Calculations on the etch step (*O)SiF3 + HCl(g) → *OH + SiClF3(g) (HCl breaking the last Si-O back bond) on α-cristobalite SiO$_{2}$(101) surface with 4.9 single silanols/nm² (computational cell spanning 1.63 nm² in the surface plane) with HSE06-D3(BJ)//r2SCAN+rVV10 (remark: not checked against measurements) yield an energy change on adsorption of the intact reactant (negative if bound) of -0.42 eV, an E(separated products) − E(separated reactants) of 0.53 eV, a reaction energy before product desorption (relative to isolated reactants) of 0.20 eV and a desorption energy of the gas-phase product of 0.34 eV.

Calculations on a free-standing 1.21 nm diameter [2-1-10] nanowire of Ru (P63/mmc) (23 atoms per repeat, 300 K, current along the wire) with DFT-r2SCAN (remark: not checked against measurements; magnetic here, unlike the bulk, perhaps spuriously; functionals differ widely on its moments; its moments gain little, and may vanish with more k-points) yield a conductance in the ballistic limit (Fermi energy shifted by -0.2 eV) of 19.3 G₀, a conductance in the ballistic limit (Fermi energy shifted by -0.1 eV) of 20.5 G₀, a conductance in the ballistic limit (Fermi energy shifted by +0.1 eV) of 22.1 G₀ and a conductance in the ballistic limit (Fermi energy shifted by +0.2 eV) of 21.9 G₀.

With HSE06 on r2SCAN geometries, we obtain for an O atom (neighbours Zn at 1.95 Å (which has 4 O), Zn at 1.99 Å (5 O), In at 2.04 Å (5 O); 4.35 Å from the defect) at an O vacancy (charge +1; the missing O was bonded to 3 In and 1 Ga; nearest metals Ga at 2.2 Å, In at 2.3 Å, In at 2.4 Å, In at 2.8 Å and In at 3.0 Å) in underdense amorphous InGaZnO$_{4}$ of density 5.53 g/cm³ (remark: a learned potential made the glass; this form is never the stable one in HSE06) an atomic s spin population ρ$_{s}$ in the PAW sphere of 0.004 electrons and a l = 1 projected spin population in the atom's PAW augmentation sphere of 0.078 electrons.

Calculations on the band of the O-H stretch of hydrogen-bonded OH bonded to two Hf (the 2nd highest in wavenumber of 3 such; one mode per cell) at the reacting site after the step (O)2HfCl2* + H2O → (O)2HfCl(OH)* + HCl (earlier: HfCl4 binds at O-H and loses Cl as HCl, then the grafted group loses Cl as HCl to another O-H) on hydroxylated monoclinic HfO2(-111), with 2.3 terminal OH and 2.3 bridging OH per nm² (1.3 nm² cell) with r2SCAN+rVV10 (remark: the product may have lower forms) yield a mean length of the bonds involved in the stretch of 0.995 angstrom, a longitudinal Cartesian force constant between the bonded atoms of 34.7 eV/Å² and a H···O hydrogen bond distance of 1.75 angstrom.

Calculations on MoO(CH$_{2}$CHCH$_{2}$) on Mo(110) with 10.7 preadsorbed O atoms per nm² (1.12 nm² of surface per periodic cell) with rev-vdW-DF2 (remark: the layer rearranges into a higher form than its reference, and a lower one may exist; the layer has a lower arrangement that the search missed) yield a net charge of the adsorbed species by Bader analysis of -0.39 e, a Δφ on adsorption of -0.81 eV and an upper end of the adsorbate's harmonic vibrational spectrum of 3115 cm⁻¹.

Calculations on SiH$_{2}$N(CH$_{3}$)$_{2}$* dissociation into SiHN(CH$_{3}$)$_{2}$* and H* on the Si-terminated C49-TiSi$_{2}$(021) surface (a < c < b) with rev-vdW-DF2 (remark: this method missed its lab check) yield a reaction barrier measured from the adsorbed reactant of 0.34 eV.